compound & case & method & remark & result \\
\hline
6-layer WSe2 stacked AbA BcB CaC BcB AbA BcB from bottom to top & registry given bottom first, anions in caps & optB86b-vdW & not checked against measurements & mean electrostatic potential at layer 2's atoms minus layer 1's (from the bottom) -40.9 mV; mean electrostatic potential at layer 3's atoms minus layer 2's (from the bottom) -48.8 mV; mean electrostatic potential at layer 4's atoms minus layer 3's (from the bottom) 48.8 mV; mean electrostatic potential at layer 5's atoms minus layer 4's (from the bottom) 49.4 mV; mean electrostatic potential at layer 6's atoms minus layer 5's (from the bottom) -57.2 mV \\
6-layer stack of BN in Ab Bc Ab Bc Ca Ab stacking & registry given bottom first, anions in caps & r²SCAN+rVV10 & not checked against measurements & mean electrostatic potential at layer 2's atoms minus layer 1's (from the bottom) 139.2 mV; electron transfer upward from layer 1 to layer 2 -3.30 ×10¹² cm⁻²; mean electrostatic potential at layer 3's atoms minus layer 2's (from the bottom) -114.5 mV; electron transfer upward from layer 2 to layer 3 3.27 ×10¹² cm⁻²; mean electrostatic potential at layer 4's atoms minus layer 3's (from the bottom) 121.4 mV; electron transfer upward from layer 3 to layer 4 -3.27 ×10¹² cm⁻² \\
a 5-layer stack of MoSe2 in AbA CaC AbA BcB CaC stacking & sites lettered from the bottom, anions in capitals & rev-vdW-DF2 & not checked against measurements & mean electrostatic potential at layer 2's atoms minus layer 1's (from the bottom) 61.2 mV; mean electrostatic potential at layer 3's atoms minus layer 2's (from the bottom) -52.5 mV; mean electrostatic potential at layer 4's atoms minus layer 3's (from the bottom) -54.7 mV; mean electrostatic potential at layer 5's atoms minus layer 4's (from the bottom) -63.3 mV \\
a 4-layer stack of GaS in AbbA CaaC AbbA BccB stacking & sites lettered from the bottom, anions in capitals & optB86b-vdW & not checked against measurements & mean electrostatic potential at layer 2's atoms minus layer 1's (from the bottom) 23.2 mV; mean electrostatic potential at layer 3's atoms minus layer 2's (from the bottom) -16.0 mV; mean electrostatic potential at layer 4's atoms minus layer 3's (from the bottom) -23.3 mV \\
5-layer stack of H-MoTe2 in AbA CaC AbA BcB CaC stacking & registry given bottom first, anions in caps & DFT-LDA & not checked against measurements & mean electrostatic potential at layer 2's atoms minus layer 1's (from the bottom) 75.6 mV; mean electrostatic potential at layer 3's atoms minus layer 2's (from the bottom) -65.1 mV; mean electrostatic potential at layer 4's atoms minus layer 3's (from the bottom) -69.1 mV; mean electrostatic potential at layer 5's atoms minus layer 4's (from the bottom) -79.9 mV \\
AbA CaC AbA CaC AbA BcB-stacked 6-layer MoS2 & registry given bottom first, anions in caps & optB86b-vdW & not checked against measurements & mean electrostatic potential at layer 2's atoms minus layer 1's (from the bottom) 65.3 mV; mean electrostatic potential at layer 3's atoms minus layer 2's (from the bottom) -56.5 mV; mean electrostatic potential at layer 4's atoms minus layer 3's (from the bottom) 56.7 mV; mean electrostatic potential at layer 5's atoms minus layer 4's (from the bottom) -58.4 mV; mean electrostatic potential at layer 6's atoms minus layer 5's (from the bottom) -66.4 mV \\